According to PBEsol, polar orthorhombic (Pca21) Hf0.5Zr0.5O2 with La on 6.25% of the cation sites and compensating vacancies on 1.56% of the O sites ((001) film at +1% biaxial strain, one quasi-random Hf15Zr15La2O63 cell, uniform polarization reversal with oxygen crossing the cation planes, through Pbcm) (remark: not checked against measurements) has a ferroelectric switching energy barrier of 143.4 meV per formula unit, an energy of the switched state referenced to the as-built state, dopants staying on the same sites of 5.7 meV per formula unit and a ½ΔP on switching, c-axis component of 66.9 μC/cm². At the LDA level, Pca2₁ Hf0.5Zr0.5O2 with 6.25% Si on the cation sites ((001) thin film, in-plane biaxial strain -3%, one Hf15Zr15Si2O64 quasirandom supercell, homogeneous ferroelectric switching along the Pbcm path in which O²⁻ penetrates the cation planes) (remark: not checked against measurements) shows a ferroelectric switching energy barrier of 123.8 meV per formula unit, an energy of the switched state referenced to the as-built state, dopants staying on the same sites of 10.8 meV per formula unit and a ½ΔP on switching, c-axis component of 74.0 μC/cm². According to PBEsol, wurtzite-structure Al0.83Sc0.17N with 2.08% of its cation sites occupied by Lu (zero stress, one Al39Sc8LuN48 SQS supercell, coherent switching path through the planar layered-hexagonal structure) (remark: not checked against measurements) has a ferroelectric switching energy barrier of 114.4 meV per formula unit, an energy of the switched state referenced to the as-built state, dopants staying on the same sites of 1.0 meV per formula unit and a ½ΔP on switching, c-axis component of 121.6 μC/cm². According to r²SCAN, polar orthorhombic (Pca21) Hf0.5Zr0.5O2 with Gd on 6.25% of the cation sites and compensating vacancies on 1.56% of the O sites ((111) thin film, in-plane biaxial strain +1%, one Hf15Zr15Gd2O63 quasirandom supercell, homogeneous ferroelectric switching along the Pbcm path in which O²⁻ penetrates the cation planes) (remark: not checked against measurements) has a ferroelectric switching energy barrier of 159.7 meV per formula unit, an energy of the switched state referenced to the as-built state, dopants staying on the same sites of 1.0 meV per formula unit and a ½ΔP on switching, c-axis component of 68.9 μC/cm². At the HSE06 on r²SCAN+rVV10 geometries level, polar orthorhombic (Pca21) Hf0.5Zr0.5O2 with Pb on 9.38% of the cation sites and compensating vacancies on 4.69% of the O sites (zero external stress, one special quasi-random Zr15Hf14Pb3O61 cell, domain-wall-free switching with interchange of the spacer and polar layers) (remark: not checked against measurements) shows a ferroelectric switching energy barrier of 48.7 meV per formula unit. At the r²SCAN level, wurtzite-structure GaN with 4.17% of its cation sites occupied by In (σ = 0, Ga46In2N48 SQS (one configuration), lowest path found for P reversal of 48 f.u., no constraint on the path) (remark: not checked against measurements) shows a ferroelectric switching energy barrier of 112.5 meV per formula unit. According to HSE06 on r²SCAN+rVV10 geometries, polar orthorhombic (Pca21) HfO2 with Si on 6.25% of the cation sites and uncompensated vacancies on 3.12% of the O sites (stress-free, one quasi-random Hf30Si2O62 cell, lowest unconstrained path found for polarization reversal in 32 formula units) (remark: not checked against measurements; the saddle didn't fully converge; the path passes a structure below both polar states; the saddle is unconfirmed; a path that begins at a vacancy wasn't tried) has a ferroelectric switching energy barrier of 66.2 meV per formula unit. According to r²SCAN+rVV10, polar orthorhombic (Pca21) ZrO2 with Y on 6.25% of the cation sites and compensating vacancies on 1.56% of the O sites ((001) thin film, in-plane biaxial strain +1%, one Zr30Y2O63 quasirandom supercell, homogeneous ferroelectric switching along the Pbcm path in which O²⁻ penetrates the cation planes) (remark: not checked against measurements) has a ferroelectric switching energy barrier of 137.5 meV per formula unit, an energy of the switched state referenced to the as-built state, dopants staying on the same sites of 2.8 meV per formula unit and a ½ΔP on switching, c-axis component of 67.6 μC/cm². According to r²SCAN+rVV10, polar orthorhombic (Pca21) Hf0.5Zr0.5O2 with Y on 6.25% of the cation sites and compensating vacancies on 1.56% of the O sites ((001) thin film, in-plane biaxial strain -3%, one Hf15Zr15Y2O63 quasirandom supercell, homogeneous ferroelectric switching along the Pbcm path in which O²⁻ penetrates the cation planes) (remark: not checked against measurements) has a ferroelectric switching energy barrier of 114.0 meV per formula unit, an energy of the switched state referenced to the as-built state, dopants staying on the same sites of 2.3 meV per formula unit and a ½ΔP on switching, c-axis component of 65.4 μC/cm². At the r²SCAN level, boron-doped wurtzite AlN, 16.7% of cation sites, column-ordered along the c direction (σ = 0, Al40B8N48 cell, lowest unconstrained +P → −P path found for 48 f.u.) (remark: not checked against measurements) shows a ferroelectric switching energy barrier of 87.0 meV per formula unit. According to r²SCAN+rVV10, polar orthorhombic (Pca21) ZrO2 with Pb on 6.25% of the cation sites and compensating vacancies on 3.12% of the O sites (σ = 0, Zr30Pb2O62 SQS (one configuration), lowest path found for P reversal of 32 f.u., no constraint on the path) (remark: not checked against measurements) has a ferroelectric switching energy barrier of 27.0 meV per formula unit. At the r²SCAN level, Pca2₁ HfO2 with 6.25% Ce on the cation sites (zero external stress, one special quasi-random Hf30Ce2O64 cell, domain-wall-free switching with interchange of the spacer and polar layers) (remark: not checked against measurements; another path to the same state is lower) shows a ferroelectric switching energy barrier of 57.2 meV per formula unit. At the r²SCAN level, Pca21-phase HfO2 doped with 6.25% Al and 3.12% Ti (cation-site basis) and containing 1.56% compensating O vacancies (O-site basis) (zero external stress, one special quasi-random Hf29Al2TiO63 cell, domain-wall-free switching with interchange of the spacer and polar layers) (remark: not checked against measurements) shows a ferroelectric switching energy barrier of 44.1 meV per formula unit, an energy of the switched state referenced to the as-built state, dopants staying on the same sites of 18.9 meV per formula unit and a ½ΔP on switching, c-axis component of 40.8 μC/cm². At the HSE06 on r²SCAN+rVV10 geometries level, wurtzite-structure GaN with 8.33% of its cation sites occupied by B ((0001) film biaxially strained by +3%, one Ga44B4N48 SQS, P reversal in 48 f.u., lowest path found, path unconstrained) (remark: not checked against measurements) shows a ferroelectric switching energy barrier of 92.6 meV per formula unit. At the r²SCAN+rVV10 level, wurtzite AlN with Li on 4.17% of the cation sites and Ti on 8.33% of the cation sites (stress-free, one quasi-random Al42Ti4Li2N48 cell, uniform polarization reversal through the layered hexagonal structure) (remark: not checked against measurements) shows a ferroelectric switching energy barrier of 150.6 meV per formula unit, an energy of the switched state referenced to the as-built state, dopants staying on the same sites of -5.0 meV per formula unit and a ½ΔP on switching, c-axis component of 131.1 μC/cm². At the LDA level, polar orthorhombic (Pca21) ZrO2 with Lu on 12.5% of the cation sites and compensating vacancies on 3.12% of the O sites (σ = 0, Zr28Lu4O62 SQS (one configuration), lowest path found for P reversal of 32 f.u., no constraint on the path) (remark: not checked against measurements) shows a ferroelectric switching energy barrier of 2.6 meV per formula unit. At the PBEsol level, (Ca, Hf)-codoped w-AlN with Ca on 16.7% and Hf on 16.7% of cation sites (zero stress, one Al32Ca8Hf8N48 SQS supercell, coherent switching path through the planar layered-hexagonal structure) (remark: not checked against measurements) shows a ferroelectric switching energy barrier of 123.0 meV per formula unit, an energy of the switched state referenced to the as-built state, dopants staying on the same sites of -14.5 meV per formula unit and a ½ΔP on switching, c-axis component of 111.1 μC/cm². According to PBEsol, polar orthorhombic (Pca21) HfO2 with Ce on 6.25% of the cation sites ((001) film at -1% biaxial strain, one quasi-random Hf30Ce2O64 cell, uniform polarization reversal with the polar and spacer layers swapping roles) (remark: not checked against measurements) has a ferroelectric switching energy barrier of 66.9 meV per formula unit, an energy of the switched state referenced to the as-built state, dopants staying on the same sites of 0.0 meV per formula unit and a ½ΔP on switching, c-axis component of 54.5 μC/cm². According to HSE06 on r²SCAN+rVV10 geometries, polar orthorhombic (Pca21) ZrO2 with Mg on 3.12% of the cation sites and compensating vacancies on 1.56% of the O sites (film orientation (001), biaxial strain 0%, one Zr31MgO63 SQS, switching path: uniform, polar ↔ spacer layer swap) (remark: not checked against measurements) has a ferroelectric switching energy barrier of 37.7 meV per formula unit. According to r²SCAN, wurtzite-structure Al0.75Sc0.25N with 12.5% of its cation sites occupied by Y (σ = 0, Al30Sc12Y6N48 SQS (one configuration), lowest path found for P reversal of 48 f.u., no constraint on the path) (remark: not checked against measurements) has a ferroelectric switching energy barrier of 48.9 meV per formula unit. According to r²SCAN, (Ca, Ta)-codoped w-GaN with Ca on 8.33% and Ta on 4.17% of cation sites (σ = 0, Ga42Ca4Ta2N48 SQS (one configuration), lowest path found for P reversal of 48 f.u., no constraint on the path) (remark: not checked against measurements) has a ferroelectric switching energy barrier of 90.9 meV per formula unit. At the HSE06 on r²SCAN+rVV10 geometries level, wurtzite AlN with Ca on 12.5% of the cation sites and Zr on 12.5% of the cation sites (stress-free, one quasi-random Al36Ca6Zr6N48 cell, uniform polarization reversal through the layered hexagonal structure) (remark: not checked against measurements) shows a ferroelectric switching energy barrier of 167.1 meV per formula unit. According to PBEsol, Hf0.5Zr0.5O2 (polar orthorhombic, No. 29) doped with Gd and Ta on 6.25% and 6.25% of the cation sites respectively (zero external stress, one special quasi-random Hf14Zr14Gd2Ta2O64 cell, domain-wall-free switching with interchange of the spacer and polar layers) (remark: not checked against measurements; another path to the same state is lower) has a ferroelectric switching energy barrier of 84.1 meV per formula unit. At the HSE06 on r²SCAN+rVV10 geometries level, wurtzite-structure ZnO with 16.7% of its cation sites occupied by Mg ((0001) film biaxially strained by -1%, one Zn40Mg8O48 SQS, P reversal in 48 f.u., lowest path found, path unconstrained) (remark: not checked against measurements) shows a ferroelectric switching energy barrier of 56.5 meV per formula unit. At the PBEsol level, polar orthorhombic (Pca21) HfO2 with Sn on 25% of the cation sites (stress-free, one quasi-random Hf24Sn8O64 cell, uniform polarization reversal with oxygen crossing the cation planes, through Pbcm) (remark: not checked against measurements) shows a ferroelectric switching energy barrier of 167.6 meV per formula unit, an energy of the switched state referenced to the as-built state, dopants staying on the same sites of 1.2 meV per formula unit and a ½ΔP on switching, c-axis component of 75.7 μC/cm². At the HSE06 on r²SCAN+rVV10 geometries level, (Mg, Hf)-codoped w-GaN with Mg on 25% and Hf on 25% of cation sites (σ = 0, Ga24Mg12Hf12N48 SQS (one configuration), lowest path found for P reversal of 48 f.u., no constraint on the path) (remark: not checked against measurements) shows a ferroelectric switching energy barrier of 66.5 meV per formula unit. At the r²SCAN+rVV10 level, Pca21-phase ZrO2 doped with 6.25% Y and 6.25% Ga (cation-site basis) and containing 3.12% compensating O vacancies (O-site basis) (zero external stress, single Zr28Y2Ga2O62 SQS cell, concerted ferroelectric switching by O migration across the cation layers via Pbcm) (remark: not checked against measurements) shows a ferroelectric switching energy barrier of 134.7 meV per formula unit, an energy of the switched state referenced to the as-built state, dopants staying on the same sites of 39.4 meV per formula unit and a ½ΔP on switching, c-axis component of 77.5 μC/cm². According to HSE06 on r²SCAN+rVV10 geometries, wurtzite-structure GaN with 8.33% of its cation sites occupied by Sc (+3% biaxially strained (0001) film, disorder represented by a single Ga44Sc4N48 SQS, concerted polarization flip through the flat-layered hexagonal structure) (remark: not checked against measurements) has a ferroelectric switching energy barrier of 378.2 meV per formula unit. According to LDA, polar orthorhombic (Pca21) Hf0.5Zr0.5O2 with Ca on 3.12% of the cation sites and compensating vacancies on 1.56% of the O sites ((111) thin film, in-plane biaxial strain -2%, one Zr16Hf15CaO63 quasirandom supercell, homogeneous ferroelectric switching along the Pbcm path in which O²⁻ penetrates the cation planes) (remark: not checked against measurements) has a ferroelectric switching energy barrier of 133.6 meV per formula unit, an energy of the switched state referenced to the as-built state, dopants staying on the same sites of 1.3 meV per formula unit and a ½ΔP on switching, c-axis component of 64.6 μC/cm². According to PBEsol, polar orthorhombic (Pca21) Hf0.5Zr0.5O2 with Ga on 3.12% of the cation sites, Sc on 3.12% of the cation sites and compensating vacancies on 1.56% of the O sites (stress-free, one quasi-random Hf15Zr15GaScO63 cell, uniform polarization reversal through the tetragonal structure) (remark: not checked against measurements) has a ferroelectric switching energy barrier of 49.3 meV per formula unit, an energy of the switched state referenced to the as-built state, dopants staying on the same sites of 29.3 meV per formula unit and a ½ΔP on switching, c-axis component of 48.9 μC/cm². At the LDA level, polar orthorhombic (Pca21) Hf0.5Zr0.5O2 with Sc on 6.25% of the cation sites and compensating vacancies on 1.56% of the O sites ((111) film biaxially strained by -3%, one Hf15Zr15Sc2O63 SQS, P reversal in 32 f.u., lowest path found, path unconstrained) (remark: not checked against measurements; the path passes a structure below both polar states; its saddle is one of uniform reversal) shows a ferroelectric switching energy barrier of 12.4 meV per formula unit. According to r²SCAN, (Ca, Ti)-codoped w-AlN with Ca on 8.33% and Ti on 8.33% of cation sites (zero stress, one Al40Ca4Ti4N48 SQS supercell, coherent switching path through the planar layered-hexagonal structure) (remark: not checked against measurements) has a ferroelectric switching energy barrier of 193.7 meV per formula unit, an energy of the switched state referenced to the as-built state, dopants staying on the same sites of 15.1 meV per formula unit and a ½ΔP on switching, c-axis component of 126.7 μC/cm².